Calculated properties

DFT-r2SCAN predicts that Rb2Mg(CO3)2 [R-3m] has an electron mass (in the ab plane) of 1.1 m_e and an electron mass (along c) of 3.0 m_e.